hydroxylated α-Al2O3(0001) slab carrying 15.3 bridging OH groups per square nanometre, reaction O-H* + GeH4 → O-GeH3* + H2 (first ligand exchange), 1.37 nm² surface cell
functional: HSE06-D3(BJ)//r2SCAN+rVV10
calculated initial band gap Eg of the thin slab with its surface states: 5.60 eV
highest occupied level of the slab relative to the vacuum level before the reaction: -6.36 eV
energy of the slab's lowest unoccupied state relative to the vacuum level before reaction: -0.76 eV
calculated band gap of the thin slab at the transition state (surface states included): 4.36 eV
calculated E_gap (thin slab, incl. surface states, after reaction, any gas product removed): 5.60 eV
E_HOMO (slab, vs. vacuum, after reaction, any gas product removed): -6.38 eV

α-cristobalite SiO2(101) surface with 4.9 single silanol groups/nm², reaction O-SiHCl2* + N2O → O-SiCl2(OH)* + N2 (oxidant's insertion; following O-H* + SiHCl3 → O-SiHCl2* + HCl; the grafted Si is bonded to one O of the surface), 1.63 nm² surface cell
functional: HSE06-D3(BJ)//r2SCAN+rVV10
calculated initial band gap Eg of the thin slab with its surface states: 7.79 eV
highest occupied level of the slab relative to the vacuum level before the reaction: -9.01 eV
energy of the slab's lowest unoccupied state relative to the vacuum level before reaction: -1.22 eV
calculated band gap of the thin slab at the transition state (surface states included): 4.55 eV
calculated E_gap (thin slab, incl. surface states, after reaction, any gas product removed): 7.44 eV
E_HOMO (slab, vs. vacuum, after reaction, any gas product removed): -8.59 eV

otherwise clean GaP(110), reaction Al(CH3)2* → AlCH3* + CH3* (decomposition of an adsorbed fragment; the group's CH3 moves to a surface Ga atom that is bonded to its site, and its Al atom bonds to a surface P atom that is two bonds from its site) at two bonded surface atoms (Ga-CH3 and P-Al(CH3)2), 1.25 nm² cell
functional: HSE06-D3(BJ)//r2SCAN+rVV10
remark: its k-points omit Γ, so the gap may be too wide; the surface rearranged as it relaxed
calculated band gap of the thin slab at the transition state (surface states included): 2.39 eV
calculated gap between the highest occupied and lowest unoccupied levels of the thin slab bearing the adsorbed products (surface states included): 2.46 eV

NH2/NH-terminated a-Si3N4 (4.3 NH2 nm⁻², 4.3 NH nm⁻²), etch step (*N)2(*NH)Si(NH2) + HF(g) + NH3(g) → (*N)2SiF(NH2)···*NH2 + NH3(g) (HF adding across the Si-N back bond (to *NH), with NH3 as the proton's relay), Si with initial-state bonds to N at 1.71, 1.71, 1.81 and 1.85 Å, in a 1.16 nm² cell
functional: HSE06-D3(BJ)//r2SCAN+rVV10
remark: one patch of a glass that a learned potential made; one site of one small amorphous model; the surface is metastable, as it has a lower form
calculated energy gap Eg of the thin slab with its surface states prior to the reaction: 4.34 eV
highest occupied level of the slab relative to the vacuum level before reaction: -5.17 eV
slab LUMO energy vs. vacuum before the reaction step: -0.83 eV

MoS2 monolayer in which one upper S atom in 16 is vacant, etch step COF2(g) → COF (near the surface, with no covalent bond to it) + F (on 3 Mo) (COF2 breaking its C-F bond), 1.40 nm² supercell
functional: HSE06-D3(BJ)//r2SCAN+rVV10
remark: its k-points omit Γ, so the gap may be too wide
calculated energy gap Eg of the thin slab with its surface states prior to the reaction: 1.68 eV
highest occupied level of the slab relative to the vacuum level before reaction: -6.28 eV
slab LUMO energy vs. vacuum before the reaction step: -4.60 eV
calculated gap between the highest occupied and lowest unoccupied levels of the thin slab with adsorbed products, including surface states: 0.76 eV

AlN(10-10) with all top-layer Al and N atoms singly terminated by OH and H, respectively, etch step *Al + *NH + HCl(g) + H2O(g) → *Al-Cl + *NH-H + H2O(g) (HCl splitting its H-Cl bond over Al and NH, with H2O as the proton's relay), 0.93 nm² supercell
functional: HSE06-D3(BJ)//r2SCAN+rVV10
remark: the surface is metastable, as it has a lower form
calculated energy gap Eg of the thin slab with its surface states prior to the reaction: 5.85 eV
highest occupied level of the slab relative to the vacuum level before reaction: -7.55 eV
slab LUMO energy vs. vacuum before the reaction step: -1.69 eV
calculated thin-slab E_gap incl. surface states after reaction and desorption of any volatile product: 5.76 eV
highest occupied eigenvalue of the reacted slab, referenced to the vacuum level, with no gas-phase products present: -7.84 eV
lowest unoccupied energy level of the slab relative to vacuum after the reaction step and removal of any gaseous product: -2.08 eV

otherwise H-covered 4H-SiC(11-20), reaction SiH3CH3(g) → SiH2CH3* + H* (dissociative adsorption; SiH2CH3 goes to the C atom and H to the Si atom) at two bonded surface atoms (bare Si and bare C), 1.07 nm² cell
functional: HSE06-D3(BJ)//r2SCAN+rVV10
remark: its k-points omit Γ, so the gap may be too wide
calculated initial band gap Eg of the thin slab with its surface states: 2.69 eV
highest occupied level of the slab relative to the vacuum level before the reaction: -5.43 eV
energy of the slab's lowest unoccupied state relative to the vacuum level before reaction: -2.74 eV
calculated band gap of the thin slab at the transition state (surface states included): 3.17 eV
calculated gap between the highest occupied and lowest unoccupied levels of the thin slab bearing the adsorbed products (surface states included): 4.53 eV

Ge(111) with a monolayer of H (one on each outermost Ge atom), etch step (*Ge)GeF3 + HF(g) + NH3(g) → *GeH + GeF4(g) + NH3(g) (HF breaking the last Ge-Ge back bond, with NH3 as the proton's relay; once the site has reacted with 2 HF), 1.25 nm² supercell
functional: r2SCAN+rVV10
remark: its k-points omit Γ, so the gap may be too wide; may include the relief of strain in an etched pit
calculated thin-slab E_gap incl. surface states after reaction and desorption of any volatile product: 1.56 eV

hydroxylated ZrO2(-111) of the monoclinic phase, with 2.3 terminal and 2.3 bridging OH groups and 2.3 H2O per nm², reaction O-H* + AlCl3 → O-AlCl2* + HCl (first ligand exchange), 1.33 nm² surface cell
functional: HSE06-D3(BJ)//r2SCAN+rVV10
calculated initial band gap Eg of the thin slab with its surface states: 5.58 eV
highest occupied level of the slab relative to the vacuum level before the reaction: -7.37 eV
energy of the slab's lowest unoccupied state relative to the vacuum level before reaction: -1.79 eV

Si(111) with a monolayer of H (one on each outermost Si atom), etch step (*Si)GeH2Cl + H2O(g) → *SiH + GeH2Cl(OH)(g) (H2O breaking the last Ge-Si back bond), 1.15 nm² supercell
functional: HSE06-D3(BJ)//r2SCAN+rVV10
remark: its k-points omit Γ, so the gap may be too wide
calculated energy gap Eg of the thin slab with its surface states prior to the reaction: 1.85 eV
highest occupied level of the slab relative to the vacuum level before reaction: -5.58 eV
slab LUMO energy vs. vacuum before the reaction step: -3.72 eV
calculated thin-slab band gap including surface states at the transition state: 1.85 eV
calculated thin-slab E_gap incl. surface states after reaction and desorption of any volatile product: 1.85 eV
highest occupied eigenvalue of the reacted slab, referenced to the vacuum level, with no gas-phase products present: -5.27 eV

Si0.5Ge0.5(100)-(2×1):F (one F per dimer atom), etch step (*GeF)(*Si)2SiF + H(g) → (*Si)2SiHF + *GeF• (H• breaking the Si-Ge dimer bond, from the Si side), at a site with one Si that starts bonded to F at 1.60, Si at 2.35, Si at 2.36 and Ge at 2.47 Å, whose 2.47 Å bond breaks, 1.22 nm² cell
functional: HSE06-D3(BJ)//r2SCAN+rVV10
remark: its k-points omit Γ, so the gap may be too wide; one random arrangement of the alloy
calculated energy gap Eg of the thin slab with its surface states prior to the reaction: 1.82 eV
highest occupied level of the slab relative to the vacuum level before reaction: -7.38 eV
slab LUMO energy vs. vacuum before the reaction step: -5.55 eV
calculated gap between the highest occupied and lowest unoccupied levels of the thin slab with adsorbed products, including surface states: 1.36 eV

amorphous InGaZnO4 with 6.9 OH per nm², reaction O-H* + GaMe3 → O-GaMe2* + CH4 (first ligand exchange), 1.16 nm² cell
functional: HSE06-D3(BJ)//r2SCAN+rVV10
remark: one patch of a glass that a learned potential made
calculated initial band gap Eg of the thin slab with its surface states: 3.01 eV
highest occupied level of the slab relative to the vacuum level before the reaction: -6.69 eV
energy of the slab's lowest unoccupied state relative to the vacuum level before reaction: -3.68 eV
calculated band gap of the thin slab at the transition state (surface states included): 2.96 eV
calculated E_gap (thin slab, incl. surface states, after reaction, any gas product removed): 2.97 eV
E_HOMO (slab, vs. vacuum, after reaction, any gas product removed): -6.83 eV

amorphous Si2N2O surface bearing 1.7 NH2 groups, 3.4 OH groups and 3.4 NH groups per square nanometer, etch step (*NH)(*O)Si(OH)2 + H2O(g) + H2O(g) → (*NH)Si(OH)3 + *OH + H2O(g) (H2O breaking the Si-O back bond, with a second H2O as the proton's relay; once the site has reacted with 1 H2O), Si site, reactant r(Si-O) = 1.62, 1.63, 1.66 Å and r(Si-N) = 1.71 Å, rupture of the 1.66 Å bond, A_cell = 1.18 nm²
functional: HSE06-D3(BJ)//r2SCAN+rVV10
remark: one patch of a glass that a learned potential made; one site of one small amorphous model; the surface is metastable, as it has a lower form
calculated energy gap Eg of the thin slab with its surface states prior to the reaction: 5.05 eV
highest occupied level of the slab relative to the vacuum level before reaction: -5.99 eV
slab LUMO energy vs. vacuum before the reaction step: -0.94 eV

bare wurtzite ZnO(10-10), reaction NH3 → NH2* + H* (dissociative adsorption), 1.34 nm² surface cell
functional: r2SCAN+rVV10
calculated initial band gap Eg of the thin slab with its surface states: 1.23 eV
calculated band gap of the thin slab at the transition state (surface states included): 1.25 eV
calculated gap between the highest occupied and lowest unoccupied levels of the thin slab bearing the adsorbed products (surface states included): 1.26 eV